Computed values

HSE06 on r2SCAN geometries gives a Zn atom (bonded to 4 O; 3.85 Å from the defect) at an O vacancy holding one H (charge +1; as H on metal; the missing O was bonded to 1 Ga and 2 Zn; nearest metals Ga at 1.7 Å, Zn at 1.9 Å, Zn at 2.1 Å, Ga at 3.2 Å and Zn at 3.2 Å) in amorphous gallium-zinc oxide (1:5 Ga:Zn) (remark: such values missed their lab check; a learned potential made the glass) a ⁶⁷Zn quadrupole coupling C_Q (eQV_zz/h) of 25.8 MHz.

LAK on r2SCAN geometries gives a Zn atom (bonded to 4 O at 1.90 to 2.16 Å) in amorphous In-Ga-Zn-O (In:Ga:Zn = 1:4:1) (defect-free, quenched sample 8) (remark: such values missed their lab check; a learned potential made the glass) a ⁶⁷Zn quadrupole coupling C_Q (eQV_zz/h) of -27.6 MHz.

HSE06 on r2SCAN geometries gives a Zn atom (bonded to 4 O; 2.26 Å from the defect) at interstitial H (charge -1; as H on metal; nearest metals Zn at 1.8 Å, In at 1.9 Å, Zn at 2.3 Å, Zn at 2.9 Å and In at 3.5 Å) in amorphous indium-zinc oxide (2:1 In:Zn) (remark: such values missed their lab check; a learned potential made the glass; usually not the lowest form at this charge) a ⁶⁷Zn quadrupole coupling C_Q (eQV_zz/h) of 26.6 MHz.

HSE06 on r2SCAN geometries gives a Zn atom (neighbours O at 1.98, 1.99, 2.17 and 2.20 Å; H at 1.67 Å; nearest metal Zn at 2.92 Å; 1.67 Å from the defect) at interstitial H (charge -1; as H on metal; nearest metals Zn at 1.7 Å, Zn at 2.0 Å, In at 2.0 Å, In at 2.8 Å and Zn at 3.3 Å) in amorphous indium-zinc oxide (1:2 In:Zn) (remark: such values missed their lab check; a learned potential made the glass; it may ionize in a larger cell; usually not the lowest form at this charge) a ⁶⁷Zn quadrupole coupling C_Q (eQV_zz/h) of -20.9 MHz and a η_Q of 0.71.

LAK on r2SCAN geometries predicts that a Zn atom (bonded to 5 O; to 4 O without the defect; 3.68 Å from the defect) at an O vacancy with one H 3.6 Å away (charge -1; as H on metal; the missing O was bonded to 2 In and 1 Zn; the metals nearest to the vacant site are In at 1.6 Å, In at 2.1 Å, In at 2.2 Å, Zn at 2.6 Å and Zn at 3.1 Å) in amorphous In-Ga-Zn-O (In:Ga:Zn = 3:1:1) (remark: such values missed their lab check; a learned potential made the glass; it may ionize in a larger cell; metals trap two of the electrons, and in HSE06 such forms are almost never as stable as charge +1) has a ⁶⁷Zn quadrupole coupling C_Q (eQV_zz/h) of -15.7 MHz.

r2SCAN with semicore states predicts that a Zn atom (bonded to 4 O at 1.95 to 1.98 Å) in amorphous gallium-zinc oxide (1:2 Ga:Zn) (defect-free, quenched sample 4) (remark: such values missed their lab check; a learned potential made the glass; the sign means little, as η is near 1) has a ⁶⁷Zn quadrupole coupling C_Q (eQV_zz/h) of 10.3 MHz.

HSE06 on r2SCAN geometries predicts that a Zn atom (bonded to 4 O; 2.12 Å from the defect) at an O vacancy (charge +2; the missing O was bonded to 4 Zn; nearest metals Zn at 1.9 Å, Zn at 2.0 Å, Zn at 2.1 Å, Zn at 2.9 Å and Zn at 3.3 Å) in amorphous In-Zn oxide (In:Zn = 1:5) (remark: such values missed their lab check; a learned potential made the glass) has a ⁶⁷Zn quadrupole coupling C_Q (eQV_zz/h) of -10.2 MHz.

r2SCAN meta-GGA gives a Zn atom (neighbours O at 2.00, 2.07, 2.15 and 2.34 Å; H at 1.64 Å; nearest metal In at 3.02 Å; 1.64 Å from the defect) at an O vacancy holding one H (charge -1; as H on metal; the missing O was bonded to 1 In and 3 Zn; nearest metals Zn at 1.7 Å, In at 1.8 Å, Zn at 2.2 Å, Zn at 2.5 Å and Zn at 3.5 Å) in amorphous In-Ga-Zn-O (In:Ga:Zn = 1:1:2) (remark: such values missed their lab check; a learned potential made the glass; it may ionize in a larger cell; metals trap two of the electrons, and in HSE06 such forms are almost never as stable as charge +1) a ⁶⁷Zn quadrupole coupling C_Q (eQV_zz/h) of -18.1 MHz and a η_Q of 0.38.

HSE06 on r2SCAN geometries gives a Zn atom (bonded to 4 O; 3.22 Å from the defect) at interstitial H (charge +1; as a hydroxyl; nearest metals Zn at 2.4 Å, Zn at 2.4 Å, Zn at 2.5 Å, In at 2.8 Å and Ga at 2.8 Å) in amorphous In-Ga-Zn-O (In:Ga:Zn = 1:3:6) (remark: such values missed their lab check; a learned potential made the glass; includes a lasting rearrangement of the glass) a ⁶⁷Zn quadrupole coupling C_Q (eQV_zz/h) of -23.2 MHz.

LAK on r2SCAN geometries predicts that a Zn atom (neighbours O at 1.98, 2.00 and 2.03 Å; H at 1.59 Å; nearest metal Zn at 2.92 Å; 1.59 Å from the defect) at an O vacancy holding one H (charge -1; as H on metal; the missing O was bonded to 1 In and 3 Zn; nearest metals In at 1.7 Å, Zn at 1.9 Å, Zn at 2.0 Å, Zn at 2.2 Å and Zn at 3.1 Å) in amorphous indium-zinc oxide (1:3 In:Zn) (remark: such values missed their lab check; a learned potential made the glass; it may ionize in a larger cell; metals trap two of the electrons, and in HSE06 such forms are almost never as stable as charge +1; the sign means little, as η is near 1) has a ⁶⁷Zn quadrupole coupling C_Q (eQV_zz/h) of 16.9 MHz and a η_Q of 0.94.

LAK on r2SCAN geometries predicts that a Zn atom (bonded to 4 O at 1.90 to 2.09 Å) in amorphous In-Ga-Zn-O (In:Ga:Zn = 2:1:3) (defect-free, quenched sample 5) (remark: such values missed their lab check; a learned potential made the glass) has a ⁶⁷Zn quadrupole coupling C_Q (eQV_zz/h) of 25.6 MHz.

r2SCAN meta-GGA predicts that a Zn atom (bonded to 4 O; 3.11 Å from the defect) at interstitial H (charge -1; as H on metal; nearest metals Ga at 1.6 Å, Zn at 2.5 Å, Zn at 3.0 Å, Zn at 3.1 Å and Zn at 3.2 Å) in amorphous gallium-zinc oxide (2:1 Ga:Zn) (remark: such values missed their lab check; a learned potential made the glass; usually not the lowest form at this charge; the sign means little, as η is near 1) has a ⁶⁷Zn quadrupole coupling C_Q (eQV_zz/h) of -18.8 MHz and a η_Q of 0.92.

LAK on r2SCAN geometries predicts that a Zn atom (bonded to 5 O; 3.79 Å from the defect) at an O vacancy holding one H (charge -1; as H on metal; the missing O was bonded to 2 In, 1 Ga and 1 Zn; nearest metals Ga at 2.1 Å, In at 2.2 Å, Zn at 2.2 Å, In at 2.4 Å and Zn at 3.2 Å) in amorphous In-Ga-Zn oxide (In:Ga:Zn = 1:3:2) (remark: such values missed their lab check; a learned potential made the glass; it may ionize in a larger cell; metals trap two of the electrons, and in HSE06 such forms are almost never as stable as charge +1) has a ⁶⁷Zn quadrupole coupling C_Q (eQV_zz/h) of 26.9 MHz.

LAK on r2SCAN geometries predicts that a Zn atom (bonded to 4 O; to 5 O without the defect; 2.58 Å from the defect) at interstitial H (charge -1; as a hydroxyl; nearest metals Ga at 2.4 Å, In at 2.5 Å, Ga at 2.5 Å, Zn at 2.6 Å and Zn at 2.6 Å) in amorphous In-Ga-Zn oxide (In:Ga:Zn = 5:1:6) (remark: such values missed their lab check; a learned potential made the glass; it may ionize in a larger cell; metals trap two of the electrons, and in HSE06 such forms are almost never as stable as charge +1; includes a lasting rearrangement of the glass) has a ⁶⁷Zn quadrupole coupling C_Q (eQV_zz/h) of 14.2 MHz.

LAK on r2SCAN geometries gives a Zn atom (with a share of the trapped electrons; neighbours O at 1.92, 1.93 and 1.98 Å; nearest metal Ga at 2.32 Å; 4.32 Å from the defect) at interstitial H (charge -1; as a hydroxyl; nearest metals In at 2.6 Å, Ga at 2.8 Å, In at 2.9 Å, Ga at 3.0 Å and In at 3.1 Å) in amorphous In-Ga-Zn-O (In:Ga:Zn = 2:3:1) (remark: such values missed their lab check; a learned potential made the glass; metals trap two of the electrons, and in HSE06 such forms are almost never as stable as charge +1; includes a lasting rearrangement of the glass; the sign means little, as η is near 1) a ⁶⁷Zn quadrupole coupling C_Q (eQV_zz/h) of 9.2 MHz and a η_Q of 0.94.

HSE06 on r2SCAN geometries gives a Zn atom (with a share of the trapped electrons; neighbours O at 2.00, 2.04 and 2.13 Å; nearest metal Ga at 2.60 Å; 1.6 Å from the defect) at an O vacancy (charge 0; the missing O was bonded to 1 Ga and 2 Zn; nearest metals Ga at 1.5 Å, Zn at 1.6 Å, Zn at 2.5 Å, Ga at 3.2 Å and Ga at 3.5 Å) in amorphous gallium-zinc oxide (5:1 Ga:Zn) (remark: such values missed their lab check; a learned potential made the glass) a ⁶⁷Zn quadrupole coupling C_Q (eQV_zz/h) of -13.7 MHz and a η_Q of 0.78.